Calculated properties

We ran PBEsol on Sr2IrH5 in I4mm and found that its incompressibility is 46 GPa.